Relaxed structures from a DFT study of the reaction Si-O + CH3OH → Si-OCH3 + H-O of one molecule with one Si-O bond in porous organosilicate glass (SiCOH) with two methyl groups to three Si (modelled as Si27C18O45H54)

They can include metastable forms, forms that only their symmetry keeps from distorting, and reference structures, such as a clean host or a free molecule. Many lattices were held, and may come from another functional. Learned potentials proposed many of the starting structures, and made any amorphous part.

A cell of the film with the gas or its products, at a minimum along the reaction's path (19 C, 58 H, 46 O and 27 Si atoms), relaxed in r2SCAN+rVV10:
150
Lattice="13.1147 -0.3886 -0.0922 -0.3884 13.3201 0.3641 -0.1153 0.3827 12.5071" pbc="T T T"
O 9.969 -0.061 0.007
O 0.897 5.212 0.215
C 10.455 10.525 0.224
O 3.08 1.019 0.296
H 11.351 9.898 0.302
Si 10.889 12.303 0.462
Si 8.484 0.033 0.654
Si 2.062 11.107 0.806
Si 2.26 5.728 0.947
H 9.741 10.193 0.985
H 3.4 3.604 1.339
O 1.711 9.632 1.333
O 8.285 1.485 1.356
H 11.978 4.422 1.643
H -0.004 2.671 1.714
Si 3.029 0.407 1.78
O 1.83 7.022 1.816
O 11.631 12.509 1.897
O 12.244 2.376 2.045
H 6.664 4.028 1.963
C 3.005 4.4 1.98
O 2.415 12.118 2.03
H 8.373 4.466 2.126
H 6.692 9.429 2.09
O 7.987 12.185 2.152
H 4.434 8.618 2.308
O 4.434 0.716 2.496
C 12.063 3.721 2.482
Si 2.011 8.493 2.453
O 1.838 1.126 2.618
C 7.551 3.918 2.596
H 3.836 4.785 2.58
H 2.279 3.944 2.661
Si 7.987 2.146 2.808
H 11.139 3.732 3.061
H 12.883 4.056 3.134
C 3.709 8.727 3.121
H 8.164 9.258 3.059
C 7.142 9.653 3.062
O 12.682 10.539 3.263
Si 7.2 11.462 3.377
Si 11.838 11.92 3.379
O 6.763 1.341 3.528
H 3.837 9.728 3.548
O 5.705 12.111 3.496
Si 5.567 0.265 3.556
H 7.338 4.389 3.561
O 0.855 8.629 3.585
O 9.295 1.978 3.748
H 6.574 9.125 3.832
H 3.954 7.986 3.888
Si 1.196 1.007 4.107
O 10.433 11.6 4.096
H 2.032 5.878 4.157
H 10.752 6.314 4.192
O 12.641 12.962 4.321
Si 0.179 9.852 4.395
O 0.75 2.443 4.699
O 7.943 11.777 4.789
O 4.953 0.246 5.045
O 2.31 0.392 5.094
Si 9.87 1.72 5.243
H 2.869 4.695 5.174
C 2.39 5.679 5.17
C 10.494 6.51 5.238
O 12.104 8.877 5.227
O 11.312 2.447 5.326
H 9.53 7.027 5.262
O 1.318 10.581 5.28
H 3.145 6.429 5.424
Si 9.461 11.93 5.361
O 10.082 0.132 5.501
H 10.382 5.542 5.739
Si 12.85 2.501 5.819
Si 11.819 7.498 6.044
O 0.037 4.446 6.236
O 0.105 7.068 6.175
Si 3.243 13.37 6.328
H 7.733 1.936 6.42
H 8.592 3.486 6.386
Si 1.004 5.733 6.368
H 3.664 8.865 6.356
C 8.719 2.405 6.509
H 9.537 9.757 6.511
Si 2.027 10.624 6.738
C 9.748 10.797 6.774
O 3.14 11.806 6.755
H 13.001 0.381 7.075
H 2.206 8.199 7.111
C 2.893 9.046 7.113
H 10.791 10.845 7.107
H 3.677 2.172 7.204
C -0.008 1.836 7.401
C 3.778 1.111 7.456
H 9.091 2.222 7.522
O 11.389 7.916 7.555
H 9.108 11.075 7.618
H 0.986 1.988 7.834
O 0.844 10.972 7.81
H 4.761 0.973 7.919
O 1.624 5.792 7.875
H 12.372 1.688 8.086
H 3.378 9.074 8.092
H 3.014 0.862 8.2
H 4.755 10.812 8.906
Si 11.853 7.838 9.11
O 12.828 6.547 9.264
H 5.291 7.341 9.27
Si 1.153 6.212 9.358
Si 0.571 10.787 9.391
O 12.674 9.171 9.535
H 3.095 3.308 9.574
H 4.965 5.713 9.875
C 4.751 11.204 9.927
H 4.656 12.293 9.864
H 9.825 6.75 9.959
O 2.251 7.213 9.988
O -0.107 12.134 9.985
H 9.705 8.513 10.057
O 1.977 10.519 10.13
O 1.019 4.85 10.214
C 5.067 6.761 10.171
C 10.381 7.663 10.193
H 4.329 2.239 10.28
H 5.719 10.977 10.384
C 3.504 2.92 10.51
H 11.418 3.195 10.594
O 1.501 0.885 10.656
H 5.926 6.841 10.846
Si 3.386 10.496 10.933
Si 3.533 7.38 10.976
H 7.149 0.992 11.114
H 3.911 3.764 11.079
H 10.672 7.63 11.247
H 11.158 4.815 11.268
O 3.698 8.954 11.341
Si 0.076 13.001 11.34
C 11.652 3.853 11.437
Si 2.23 2.064 11.516
Si 0.353 4.446 11.65
H 9.893 10.74 11.746
H 6.839 12.56 11.702
O 11.777 13.184 11.773
C 7.089 0.192 11.858
O 1.079 3.057 12.097
H 6.079 0.197 12.285
H 11.246 3.389 12.341
O 3.254 6.546 12.341
O 3.213 11.382 12.297
O 0.663 12.05 12.513

A cell of the film with the gas or its products, at a minimum along the reaction's path (19 C, 58 H, 46 O and 27 Si atoms), relaxed in r2SCAN+rVV10:
150
Lattice="13.1147 -0.3886 -0.0922 -0.3884 13.3201 0.3641 -0.1153 0.3827 12.5071" pbc="T T T"
O 1.141 5.151 0.338
H 11.664 3.105 0.442
C 10.637 10.491 0.41
Si 2.35 10.993 0.526
Si 10.955 12.306 0.486
Si 8.553 0.071 0.609
H 11.564 9.931 0.573
Si 2.521 5.777 0.942
O 2.029 9.513 1.068
H 3.871 3.749 1.193
H 9.916 10.189 1.176
Si 3.204 0.258 1.421
O 8.569 1.489 1.415
H 6.917 4.07 1.739
O 2.873 11.956 1.715
C 3.462 4.501 1.877
O 2.055 7 1.895
O 1.735 0.631 1.951
O 11.533 12.741 1.95
H 8.59 4.485 2.148
H 6.667 9.441 2.134
O 7.963 12.188 2.055
O 4.405 0.804 2.345
H 1.529 1.52 2.299
H 0.113 3.989 2.396
H 4.301 4.946 2.422
Si 2.14 8.542 2.371
C 7.698 3.956 2.497
H 12.166 2.186 2.583
H 2.831 3.976 2.602
H 4.557 8.566 2.618
Si 8.067 2.18 2.797
C 12.882 2.876 3.045
H 8.152 9.34 3.09
C 7.123 9.717 3.089
O 12.661 10.727 3.194
O 0.842 8.816 3.308
C 3.718 8.839 3.265
Si 7.165 11.539 3.315
Si 5.525 0.364 3.419
O 6.74 1.421 3.364
H 7.355 4.443 3.415
Si 11.805 12.087 3.399
O 5.673 12.199 3.41
H 3.839 9.891 3.548
O 0.923 2.548 3.61
O 9.243 2.02 3.906
H 12.392 3.41 3.865
H 6.576 9.218 3.893
O 12.916 -0.195 4.033
H 10.825 6.369 4.016
O 10.407 11.672 4.097
H 1.837 5.433 4.202
H 3.777 8.223 4.168
Si 0.197 9.975 4.225
Si 0.772 1.331 4.71
O 7.897 11.92 4.718
O 4.877 0.391 4.894
O 2.253 0.776 4.975
H 9.6 7.135 5.04
C 10.544 6.581 5.053
O 12.185 8.917 5.077
O 1.346 10.687 5.109
C 2.197 5.309 5.228
H 2.58 4.289 5.329
Si 9.402 11.958 5.342
H 3.031 6.004 5.376
Si 9.555 1.664 5.463
O 10.047 0.12 5.591
H 10.378 5.624 5.558
Si 3.551 0.29 5.826
O 10.798 2.6 5.923
Si 11.874 7.54 5.887
O 0.136 1.917 6.071
O 0.145 7.073 6.054
H 7.241 1.338 6.209
O 12.823 4.117 6.334
H 9.403 9.702 6.315
Si 0.85 5.655 6.424
H 3.881 9.234 6.391
C 8.082 1.965 6.528
H 7.759 3.01 6.479
Si 12.25 2.628 6.648
H 2.347 8.365 6.577
Si 1.99 10.774 6.591
O 2.979 12.058 6.631
C 9.604 10.714 6.676
C 2.929 9.222 6.932
H 3.811 2.4 7.051
H 10.627 10.726 7.065
C 3.78 1.337 7.313
O 11.424 7.951 7.393
H 8.918 10.925 7.503
H 8.307 1.73 7.574
O 0.76 11.012 7.644
H 4.72 1.094 7.817
O 1.476 5.766 7.926
H 2.959 1.186 8.022
H 3.135 9.059 7.992
C 12.114 2.29 8.444
H 4.843 10.787 8.475
H 11.686 1.298 8.62
H 11.476 3.033 8.932
H 4.995 7.042 8.861
H -0.02 2.709 9.021
Si 11.784 7.888 8.974
O 12.645 6.531 9.245
Si 0.566 10.793 9.237
H 4.567 12.305 9.337
H 3.008 3.42 9.39
Si 0.979 6.212 9.399
O 12.681 9.171 9.4
H 4.55 5.474 9.54
C 4.78 11.239 9.468
H 9.647 6.966 9.736
H 9.627 8.735 9.743
C 4.818 6.501 9.797
H 4.343 2.339 9.854
O 2.018 10.486 9.867
H 5.759 11.147 9.949
O -0.071 12.115 9.928
O 2.056 7.245 10.01
C 10.24 7.856 9.965
C 3.529 2.961 10.233
O 0.868 4.877 10.3
H 5.76 6.48 10.355
O 1.527 0.893 10.545
Si 3.499 10.461 10.53
H 3.975 3.762 10.834
Si 3.498 7.353 10.758
O 3.883 8.922 10.863
H 10.46 7.858 11.037
H 7.251 1.23 11.115
Si 2.405 2.021 11.336
H 11.531 2.815 11.322
Si 0.179 12.962 11.289
H 11.249 4.552 11.564
H 6.642 12.809 11.716
Si 0.512 4.384 11.816
O 11.9 13.108 11.819
C 7.087 0.452 11.868
C 11.827 3.689 11.912
H 10.12 10.592 11.938
O 3.412 11.294 11.923
O 1.375 3.034 12.089
O 3.355 6.719 12.246
H 6.111 0.637 12.333
O 9.871 0.233 12.375
O 3.322 1.27 12.449
O 0.888 11.999 12.384

A cell of the film after the reaction (19 C, 58 H, 46 O and 27 Si atoms), relaxed in r2SCAN+rVV10:
150
Lattice="13.1147 -0.3886 -0.0922 -0.3884 13.3201 0.3641 -0.1153 0.3827 12.5071" pbc="T T T"
O 1.158 5.177 0.305
H 11.656 3.266 0.409
C 10.616 10.488 0.409
Si 2.345 10.991 0.527
Si 10.94 12.301 0.485
Si 8.544 0.084 0.618
H 11.54 9.925 0.581
Si 2.533 5.793 0.931
O 2.031 9.509 1.069
H 3.898 3.771 1.16
H 9.888 10.189 1.17
Si 3.196 0.253 1.429
O 8.582 1.494 1.436
H 6.9 4.061 1.745
O 2.869 11.952 1.719
O 1.718 0.622 1.94
C 3.468 4.502 1.854
O 2.06 6.998 1.902
O 11.521 12.734 1.948
H 6.676 9.441 2.139
O 7.937 12.194 2.054
H 8.57 4.49 2.153
H 1.51 1.512 2.285
O 4.385 0.8 2.367
H 0.09 4.004 2.408
H 4.291 4.941 2.427
Si 2.14 8.542 2.375
H 12.183 2.156 2.494
C 7.681 3.956 2.504
H 2.827 3.953 2.553
H 4.554 8.563 2.631
Si 8.06 2.184 2.811
C 12.856 2.849 3.012
H 8.149 9.349 3.116
C 7.118 9.722 3.099
O 12.643 10.714 3.188
O 0.837 8.813 3.307
C 3.714 8.845 3.273
Si 7.151 11.545 3.322
Si 5.514 0.366 3.433
O 6.732 1.418 3.365
H 7.333 4.446 3.419
Si 11.793 12.077 3.395
O 5.657 12.198 3.429
H 3.837 9.898 3.546
O 0.903 2.539 3.59
H 12.318 3.331 3.835
O 9.227 2.035 3.932
H 6.561 9.224 3.897
O 12.913 -0.211 4.027
H 10.802 6.361 4.027
O 10.395 11.669 4.096
H 1.796 5.397 4.167
H 3.769 8.237 4.181
Si 0.183 9.968 4.222
Si 0.763 1.326 4.695
O 7.889 11.93 4.721
O 4.875 0.406 4.913
O 2.249 0.781 4.956
C 10.533 6.57 5.068
H 9.587 7.122 5.068
O 12.171 8.904 5.071
O 1.326 10.687 5.107
C 2.18 5.298 5.186
H 2.583 4.287 5.296
H 3.005 6.01 5.301
Si 9.395 11.96 5.344
Si 9.547 1.663 5.483
O 10.047 0.12 5.592
H 10.374 5.611 5.572
Si 3.536 0.297 5.826
O 10.789 2.599 5.947
Si 11.871 7.529 5.889
O 0.142 7.063 6.04
O 0.127 1.912 6.056
H 7.238 1.32 6.234
O 12.828 4.108 6.338
H 9.402 9.702 6.315
Si 0.854 5.647 6.404
H 3.872 9.244 6.39
H 7.748 2.992 6.513
C 8.076 1.948 6.555
H 2.343 8.367 6.573
Si 1.976 10.777 6.587
O 2.964 12.062 6.621
Si 12.253 2.62 6.651
C 9.599 10.715 6.677
C 2.919 9.228 6.93
H 3.758 2.407 7.058
H 10.623 10.73 7.064
C 3.731 1.343 7.317
O 11.438 7.941 7.4
H 8.914 10.922 7.506
H 8.304 1.708 7.599
O 0.75 11.018 7.644
H 4.665 1.107 7.837
O 1.507 5.766 7.894
H 2.9 1.184 8.012
H 3.124 9.065 7.989
C 12.137 2.267 8.446
H 4.834 10.829 8.467
H 11.691 1.28 8.614
H 5.083 7.025 8.9
H 0.01 2.658 9.009
H 11.519 3.014 8.953
Si 11.811 7.875 8.979
O 12.7 6.536 9.238
Si 0.565 10.798 9.238
H 4.544 12.341 9.334
H 3.05 3.404 9.393
Si 1.031 6.209 9.374
O 12.681 9.175 9.406
C 4.769 11.277 9.461
H 4.653 5.472 9.625
H 9.693 6.909 9.746
H 9.646 8.679 9.779
H 4.361 2.298 9.872
C 4.896 6.513 9.85
O 2.018 10.489 9.861
H 5.751 11.194 9.938
O -0.07 12.12 9.931
O 2.12 7.231 9.978
C 10.275 7.806 9.981
C 3.556 2.938 10.242
O 0.919 4.872 10.274
H 5.826 6.529 10.429
Si 3.501 10.479 10.522
O 1.521 0.896 10.564
H 4.013 3.732 10.844
Si 3.543 7.368 10.758
O 3.908 8.944 10.843
H 7.25 1.289 11.14
H 10.507 7.795 11.051
Si 2.414 2.02 11.345
Si 0.172 12.962 11.297
H 11.556 2.794 11.373
H 11.29 4.55 11.413
H 6.615 12.868 11.711
Si 0.539 4.399 11.791
O 11.887 13.1 11.819
C 7.075 0.501 11.88
C 11.848 3.725 11.87
H 10.105 10.588 11.935
O 3.404 11.301 11.921
O 1.394 3.049 12.091
H 6.103 0.692 12.349
O 3.374 6.758 12.254
O 9.857 0.232 12.378
O 0.879 11.995 12.39
O 3.328 1.27 12.461

A cell of the film after the gas was taken out (18 C, 54 H, 45 O and 27 Si atoms), relaxed in r2SCAN+rVV10:
144
Lattice="13.1147 -0.3886 -0.0922 -0.3884 13.3201 0.3641 -0.1153 0.3827 12.5071" pbc="T T T"
O 3.184 0.99 0.188
O 9.506 12.983 0.347
H 11.52 9.767 0.441
C 10.582 10.327 0.357
Si 10.89 12.142 0.453
O 0.878 5.057 0.651
Si 2.086 11.028 0.696
H 11.511 2.859 0.999
Si 8.028 13.006 1.02
O 8.076 1.209 1.115
Si 2.313 5.633 1.148
H 9.92 10.003 1.168
O 1.721 9.582 1.29
H 8.038 4.289 1.496
H 6.366 3.705 1.556
Si 3.195 0.324 1.652
H 3.469 3.545 1.692
O 1.998 7.021 1.915
O 2.523 12.048 1.879
O 11.641 12.519 1.853
C 7.31 3.747 2.107
C 3.176 4.441 2.25
O 4.649 0.54 2.309
H 4.539 8.721 2.279
O 8.064 12.046 2.338
Si 7.914 2.056 2.491
Si 2.118 8.527 2.463
H 6.811 9.257 2.522
O 2.084 1.043 2.575
H 4.081 4.881 2.682
H 7.143 4.32 3.024
H 2.518 4.12 3.064
C 3.815 8.862 3.09
O 12.718 10.55 3.215
O 9.34 2.095 3.268
Si 11.91 11.953 3.336
Si 5.651 0.225 3.538
O 6.867 1.282 3.483
H 8.298 9.184 3.48
C 7.272 9.568 3.463
H 3.923 9.887 3.46
O 0.993 8.695 3.627
Si 7.317 11.396 3.631
O 5.812 12.028 3.737
H 4.085 8.174 3.899
Si 1.308 1.077 3.989
H 11.331 6.33 3.99
O 10.539 11.686 4.134
O 0.781 2.569 4.324
H 6.72 9.102 4.285
O -0.351 13.408 4.29
Si 0.296 9.943 4.378
Si 9.923 2.012 4.786
O 11.365 2.754 4.771
H 9.907 7.01 4.804
H 2.759 6.159 4.936
O 4.908 0.399 4.954
C 10.868 6.511 4.965
O 8.102 11.814 4.994
O 10.158 0.467 5.221
O 2.287 0.616 5.181
O 1.421 10.79 5.179
O 12.298 8.964 5.296
Si 12.862 2.716 5.389
H 10.682 5.535 5.424
Si 9.636 12.183 5.399
H 8.62 3.882 5.71
O 0.137 4.639 5.818
H 3.093 4.703 5.877
C 2.735 5.737 5.947
Si 3.649 0.222 5.961
H 7.803 2.331 5.975
C 8.777 2.831 5.975
Si 11.973 7.537 6.012
O 0.287 7.189 6.393
H 2.444 8.38 6.383
Si 1.013 5.748 6.602
H 3.432 6.297 6.575
H 3.992 9.223 6.565
H 12.796 0.609 6.687
Si 2.087 10.762 6.664
O 3.15 11.983 6.772
C 12.964 1.669 6.905
C 2.963 9.164 6.937
H 10.062 10.265 6.872
H 9.176 2.797 6.994
C 10.156 11.352 6.951
H 3.864 2.338 7.201
H 11.208 11.572 7.163
C 3.88 1.272 7.449
O 11.264 7.879 7.435
H 0.833 2.149 7.472
H 12.217 1.98 7.643
O 0.862 10.995 7.716
H 9.563 11.696 7.806
H 4.838 1.055 7.932
H 2.984 8.867 7.989
H 3.083 1.08 8.176
O 1.021 5.417 8.198
H 4.808 10.195 8.892
Si 11.607 7.93 9.025
H 4.767 7.208 9.062
Si 0.526 10.759 9.278
O 12.41 6.575 9.417
O 12.541 9.214 9.355
H 4.579 11.843 9.483
H 2.682 3.514 9.626
H 4.489 5.539 9.576
Si 0.624 6.062 9.631
H 9.473 8.917 9.704
H 9.418 7.148 9.776
C 4.708 10.802 9.796
C 4.646 6.559 9.936
O -0.062 12.132 9.906
C 10.043 8.023 9.979
O 1.888 10.346 10.031
H 4.073 2.509 10.086
O 1.837 6.997 10.156
H 5.643 10.733 10.358
C 3.233 3.092 10.473
H 5.584 6.582 10.499
O 0.33 4.836 10.629
O 1.411 0.904 10.679
Si 3.294 10.259 10.835
Si 3.24 7.153 10.969
H 3.64 3.919 11.066
H 10.24 8.061 11.054
O 3.471 8.722 11.331
Si 0.054 12.954 11.294
H 6.632 13.424 11.431
Si 2.148 2.074 11.546
O 11.709 13.027 11.716
H 11.082 2.831 11.815
H 9.994 10.446 11.913
H 6.894 11.773 12.011
O 3.192 11.235 12.143
Si 0.138 4.315 12.164
O 1.019 2.954 12.303
C 6.655 12.794 12.325
H 10.894 4.508 12.37
O 3.148 6.311 12.356
O 0.67 11.992 12.445
C 11.496 3.6 12.476
H 5.65 12.785 12.76

A cell of the film with the gas or its products, at a minimum along the reaction's path (19 C, 58 H, 46 O and 27 Si atoms), relaxed in r2SCAN+rVV10:
150
Lattice="12.8993 0.5674 -0.1927 0.5635 13.8189 0.6323 -0.2116 0.6282 13.1266" pbc="T T T"
H 8.561 2.882 0.323
Si 7.775 0.581 0.436
O 0.906 3.049 0.544
O 10.427 6.898 0.508
H 3.979 0.79 0.79
O 1.129 12.438 0.94
C 7.93 2.315 1.015
H 6.957 2.813 1.078
O 9.763 13.611 1.145
O 2.285 6.189 1.239
O 7.42 10.977 1.34
O 11.258 11.479 1.521
H 4.533 11.98 1.704
O 0.883 0.762 1.826
O 12.704 6.749 1.864
Si 0.603 2.339 1.954
H 8.401 2.369 2.003
Si 11.077 6.828 1.995
O 7.257 13.561 1.957
O 11.964 3.2 2.194
H 1.192 8.948 2.225
Si 10.79 12.895 2.163
Si 6.878 12.044 2.438
Si 0.806 13.087 2.392
O 12.09 13.827 2.356
Si 1.331 6.529 2.513
O 10.586 5.43 2.681
H 10.994 9.181 2.714
C 5.063 11.896 2.659
C 10.54 8.239 3.035
C 1.49 8.28 3.041
H 9.452 8.359 3.01
O 1.579 2.955 3.097
H 4.809 10.929 3.104
H 6.512 1.616 3.315
Si 11.329 4.165 3.344
H 2.52 8.517 3.326
H 4.694 12.683 3.325
O 10.094 12.661 3.594
O 1.758 5.535 3.737
H 0.957 11.048 3.714
H 2.527 11.857 3.657
C 1.451 12.025 3.741
O 7.633 11.726 3.841
H 0.847 8.484 3.903
H 10.834 8.05 4.073
H 5.317 0.704 4.236
O 10.256 3.352 4.205
Si 1.283 4.077 4.245
C 6.105 1.46 4.317
O 12.565 4.661 4.292
H 5.64 2.396 4.645
Si 8.981 12.125 4.663
H 1.245 12.478 4.716
H 11.516 14.186 4.83
H 10.12 9.979 4.949
H 2.348 0.692 5.084
C 11.183 0.82 5.163
H 12.246 1.089 5.182
Si 7.404 0.917 5.501
Si 10.167 2.323 5.466
O 8.588 2.016 5.624
O 2.046 3.689 5.604
C 9.642 10.703 5.611
O 8.629 13.325 5.689
H 3.801 1.036 6.04
C 2.713 0.937 6.087
H 8.843 10.193 6.155
H 10.381 11.041 6.345
H 11.581 13.891 6.578
Si 1.949 2.487 6.717
O 10.666 3.088 6.81
H 12.232 5.744 6.934
O 6.772 0.729 6.983
O 0.378 2.226 7.036
H 3.045 13.919 7.386
Si 12.011 3.422 7.656
C 12.2 5.235 7.902
H 7.885 3.57 7.992
O 2.673 3.022 8.064
H 8.028 11.831 8.234
Si 6.605 1.503 8.397
O 5.137 2.194 8.409
H 11.366 5.653 8.475
H 7.957 10.059 8.451
H 12.644 12.696 8.493
H 0.225 4.892 8.637
H 8.904 2.328 8.718
C 7.901 2.764 8.731
H 10.921 12.406 8.854
C 7.959 11.02 8.971
O 11.884 2.626 9.073
Si 3.808 2.719 9.18
C 11.848 12.853 9.229
H 11.709 13.934 9.342
H 4.459 5.062 9.45
H 7.011 11.127 9.514
H 7.733 3.197 9.725
O 9.077 11.012 9.859
C 4.156 4.256 10.125
O 3.281 1.528 10.159
H 9.537 6.089 10.2
O 7.236 14.156 10.166
H 8.953 11.743 10.484
Si 12.132 2.754 10.667
H 3.267 4.587 10.671
O 12.574 10.474 10.674
H 4.965 4.105 10.849
Si 12.316 12.084 10.82
H 8.644 7.431 10.927
H 3.738 7.331 11.017
O 0.153 3.519 11.107
H 9.912 3.658 11.241
C 9.235 6.538 11.151
O 0.074 0.919 11.396
H 9.966 1.891 11.387
O 11.561 8.148 11.422
H 7.219 9.419 11.397
Si 3.533 0.74 11.558
C 10.528 2.815 11.568
O 0.799 12.147 11.602
H 8.591 5.826 11.678
Si 7.015 13.813 11.715
Si 12.526 9.369 11.854
O 7.095 1.175 11.999
O 11.143 12.287 11.966
O 7.75 12.404 12.004
O 1.351 5.653 12.075
C 3.732 7.224 12.105
O 5.45 13.657 12.073
Si 10.69 6.993 12.172
H 5.775 9.988 12.257
Si 0.239 4.522 12.371
O 11.674 5.719 12.429
H 4.379 6.383 12.37
O 1.107 8.267 12.382
C 6.828 9.714 12.375
O 2.91 13.478 12.411
H 4.162 8.132 12.539
Si 1.308 13.365 12.524
H 10.68 2.902 12.65
Si 2.035 6.978 12.746
H 4.542 2.575 12.828
C 3.664 1.931 12.955
H 2.781 2.575 13.005
H 6.89 8.852 13.046
Si 7.788 11.129 13.03
O 11.919 10.099 13.19
O 9.352 10.728 13.188
Si 10.848 11.322 13.246

A cell of the film with the gas or its products, at a minimum along the reaction's path (19 C, 58 H, 46 O and 27 Si atoms), relaxed in r2SCAN+rVV10:
150
Lattice="12.8993 0.5674 -0.1927 0.5635 13.8189 0.6323 -0.2116 0.6282 13.1266" pbc="T T T"
H 8.447 2.816 0.113
Si 7.739 0.494 0.359
O 10.417 6.89 0.499
O 0.849 2.998 0.56
H 4.096 0.806 0.808
C 7.846 2.262 0.84
H 6.858 2.729 0.898
O 1.026 12.401 0.957
O 2.263 6.138 1.234
O 9.733 13.557 1.167
O 7.573 10.945 1.394
O 11.223 11.417 1.503
H 4.574 11.83 1.476
O 0.795 0.715 1.849
H 8.33 2.377 1.817
O 12.682 6.734 1.864
O 7.197 13.52 1.892
Si 0.533 2.295 1.972
Si 11.057 6.824 1.992
O 11.897 3.177 2.208
H 1.211 8.91 2.22
Si 10.732 12.806 2.186
Si 6.854 12.003 2.401
Si 0.736 13.032 2.424
O 12.024 13.738 2.434
Si 1.316 6.491 2.51
C 5.035 11.772 2.467
O 10.553 5.431 2.678
H 10.956 9.189 2.695
H 4.783 10.802 2.907
C 1.502 8.239 3.036
C 10.515 8.243 3.02
H 9.426 8.348 2.994
O 1.517 2.905 3.11
H 4.588 12.552 3.094
H 6.499 1.712 3.302
H 2.535 8.462 3.32
Si 11.274 4.16 3.352
O 10.018 12.494 3.588
O 1.729 5.489 3.731
H 0.969 10.983 3.715
H 2.512 11.84 3.655
C 1.433 11.974 3.751
H 0.863 8.453 3.899
O 7.487 11.775 3.876
H 10.81 8.07 4.061
H 5.304 0.735 4.154
O 10.187 3.37 4.216
Si 1.236 4.041 4.248
C 6.068 1.509 4.286
O 12.518 4.645 4.296
H 5.569 2.419 4.633
Si 8.867 12.105 4.683
H 1.221 12.407 4.734
H 11.368 14.162 4.871
H 2.272 0.657 5.074
H 12.157 1.104 5.104
H 9.585 9.798 5.081
C 11.096 0.833 5.17
Si 7.352 0.946 5.479
Si 10.097 2.346 5.484
O 1.998 3.655 5.608
O 8.619 13.398 5.615
O 8.517 2.06 5.672
C 9.394 10.678 5.698
H 3.743 0.99 6.005
C 2.655 0.897 6.071
H 10.303 10.924 6.256
H 8.618 10.443 6.432
H 11.549 13.933 6.62
Si 1.906 2.448 6.715
O 10.626 3.114 6.815
O 6.684 0.707 6.94
H 12.247 5.733 6.963
O 0.337 2.197 7.051
H 2.995 13.877 7.371
Si 11.975 3.41 7.666
C 12.2 5.218 7.927
O 2.651 2.981 8.05
H 7.822 3.469 8.107
Si 6.544 1.386 8.4
O 5.075 2.061 8.495
H 11.371 5.647 8.499
H 12.695 12.601 8.473
H 8.847 2.183 8.744
H 0.226 4.852 8.668
O 8.738 11.791 8.673
C 7.845 2.621 8.798
H 9.666 9.985 8.796
H 10.958 12.515 8.871
O 11.825 2.605 9.075
Si 3.751 2.681 9.199
H 8.167 12.374 9.199
C 11.94 12.845 9.228
H 11.92 13.935 9.337
H 4.478 5.012 9.377
C 8.98 10.59 9.395
H 8.056 10.016 9.554
H 7.695 2.995 9.818
C 4.144 4.244 10.082
O 7.197 13.952 10.089
O 3.147 1.563 10.219
H 9.503 6.072 10.2
H 9.446 10.781 10.37
H 3.259 4.621 10.604
Si 12.076 2.706 10.669
O 12.59 10.438 10.655
H 4.94 4.099 10.82
Si 12.38 12.058 10.816
H 8.613 7.41 10.937
H 3.738 7.227 11.015
O 0.118 3.454 11.123
C 9.212 6.521 11.154
H 9.879 3.647 11.253
O -0.014 0.84 11.373
H 9.898 1.878 11.388
O 11.534 8.134 11.401
Si 3.489 0.766 11.594
C 10.477 2.79 11.575
H 7.023 9.19 11.611
O 0.87 12.081 11.628
H 8.574 5.809 11.687
Si 6.946 13.656 11.655
Si 12.533 9.33 11.836
O 7.121 0.984 11.91
O 7.544 12.19 11.949
O 11.204 12.274 11.954
O 5.375 13.661 12.007
O 1.343 5.578 12.08
C 3.724 7.145 12.105
Si 10.675 6.976 12.165
Si 0.21 4.467 12.377
O 11.657 5.702 12.415
H 4.372 6.312 12.393
O 1.101 8.196 12.354
H 4.149 8.063 12.52
O 2.866 13.528 12.534
C 6.833 9.514 12.638
Si 1.27 13.336 12.561
H 10.632 2.868 12.658
Si 2.024 6.909 12.74
H 5.762 9.721 12.729
H 4.593 2.591 12.804
C 3.723 1.95 12.984
H 2.848 2.599 13.089
O 9.378 10.689 13.065
Si 7.79 11.021 13.056
O 11.94 10.069 13.172
Si 10.866 11.293 13.209
H 7.083 8.686 13.309
